| formula | symmetry | method | remark | net moment [μB per atom] |
|---|---|---|---|---|
| Cu3Ga3SiSe8 | P-4 | DFT (r2SCAN) | - | 0.0 |
| InOY3 | Pm-3m | DFT (r2SCAN) | - | 0.0 |
| Sb2SnTe4 | R-3m | r2SCAN+rVV10 | - | 0.0 |
| CuLaP | P-6m2 | r2SCAN+rVV10 | - | 0.2 |
| thallium(III) arsenate (TlAsO4) | I-4 | DFT (r2SCAN) | - | 0.0 |
| BiBr6Cs2Na | P-3m1 | r2SCAN+rVV10 | - | 0.0 |
| mercury gallium selenide (HgGa2Se4) | I-42m | r2SCAN+rVV10 | - | 0.0 |
| GeLaLiSe4 | Ama2 | r2SCAN+rVV10 | - | 0.0 |
| AcAlO3 | Pm-3m | DFT (r2SCAN) | - | 0.0 |
| Al3Cu2Y | P6/mmm | DFT (r2SCAN) | - | 0.0 |
| CsF6KZr | F-43m | DFT (r2SCAN) | - | 0.0 |
| AlCuHgTe3 | C2221 | hybrid DFT (HSE06) | - | 0.0 |
| A15 Mo3Pt | Pm-3n | DFT (r2SCAN) | - | 0.0 |
| BrClTh | P3m1 | r2SCAN+rVV10 | - | 0.0 |
| Ba2HNbO6Sr | P1 | DFT (r2SCAN) | - | 0.0 |
| CaYbIn4 | P-6m2 | DFT (r2SCAN) | - | 0.0 |
| CuLu2NaO4 | P-3m1 | DFT (r2SCAN) | - | 0.0 |
| I4MgPb3Te2 | P-3m1 | vdW-DF3-opt2 | - | 0.0 |
| NSSc2 | R-3m | DFT (r2SCAN) | - | 0.0 |
| Na3Sc(BO3)2 | P-1 | DFT (r2SCAN) | - | 0.0 |
| CsF3NTa | P-62m | r2SCAN+rVV10 | - | 0.0 |
| BCuSSe | I212121 | DFT (r2SCAN) | - | 0.0 |
| LiMnN2 | P63/mmc | DFT (r2SCAN) | - | 0.0 |
| AlBe2Cu2Y | Cmmm | DFT-PBEsol | - | 0.0 |
| ammonium fluoride-III | - | rev-vdW-DF2 | - | 0.0 |
| Ba3GeS4Te | R3m | DFT (r2SCAN) | - | 0.0 |
| MoReO4F2 | P4/mmm | r2SCAN+rVV10 | the magnetic order is undecided | 0.1 |
| B2FeLu | Pnma | DFT-PBE | - | 0.2 |
| ordered NbAs0.5P0.5 | P-6m2 | DFT-PBEsol | - | 0.0 |
| RhSr2Tl7 | P4mm | DFT (r2SCAN) | - | 0.0 |
| Ca2Hg | Pnma | DFT (r2SCAN) | - | 0.0 |
| As3GeLiSi | Cc | r2SCAN+rVV10 | - | 0.0 |